Computed values

Crystal  Theory  Remark  Result
AgAlTe2 (101) (I-42d) on a GeSb2Te4 (0001) (R-3m) substrate  r²SCAN+rVV10  -  work of separation 0.22 J/m²; shortest distance across 2.91 Å; interface dipole 0.26 eV
ZrTe (10-11) (P-6m2) on a HfO2 (100) (P42/nmc) substrate  r²SCAN+rVV10  this method failed a lab check: work of separation  work of separation 1.90 J/m²